r²SCAN gives a (0001)-oriented surface of NaErSe2 in R-3m (outermost layer a half layer of Na, subsurface Se) an outward relaxation of surface Na atoms relative to the slab center of -0.47 Å.